r²SCAN+rVV10, for its lowest face run on NaTa4Ni20Cu4Te4 (space group P4/mmm, #123) finished: surface energy = 0.29 J/m², work function = 2.57 eV
r2SCAN run on KMn2Fe8GaAs4 (space group P4/m) finished: mean surface energy of the equilibrium shape = 1.07 J/m², share of the equilibrium shape on its main form of face = 52 %, flatness of the equilibrium shape = 1, elongation of the equilibrium shape = 1.33, sphericity of the equilibrium shape = 0.91, formation energy of a 5 nm particle = -0.031 eV per atom
r2SCAN run on Li4Hf2O5 (space group P1, #1) finished: volume = 11 Å³/atom
PBEsol run on CsLi2Au4 (space group P4/mmm, #123) finished: shear modulus = 17 GPa, Young's modulus = 47 GPa
HSE06 run on Ag2Ga2SeS3 (space group C2, #5) finished: theoretical band gap = 2.1 eV
r2SCAN run on MnRhB2 (space group Amm2, #38) finished: density = 7.94 g/cm³, energy above competing phases = 96 meV/atom, cohesive energy = 5.62 eV/atom, states at Fermi level = 0.36 per eV per atom
r²SCAN+rVV10 run on Cu3Be2B3Te8 (space group Pc, #7) finished: density = 6.03 g/cm³, energy above competing phases = 116 meV/atom, cohesive energy = 3.70 eV/atom
HSE06 run on Pu4Ge3 (space group I-43d, #220) finished: theoretical band gap = 0.0 eV
r2SCAN run on Al3TaW3N8(10-13) (space group P6_3/mmc, #194) (remark: may be polar) finished: surface energy = 2.6 J/m2
r2SCAN run on NaCaSbO4 (space group P4122), (110) surface finished: surface energy = 0.9 J/m2
r²SCAN+rVV10 run on LiTlBa2Mg4W2O8(PO4)4 (space group C2) finished: energy above competing phases = 50 meV/atom
r2SCAN run on Zr2Ta2In2C3 (space group P-3m1) finished: density = 9.62 g/cm³, energy above competing phases = 73 meV/atom, cohesive energy = 6.74 eV/atom, states at Fermi level = 0.62 per eV per atom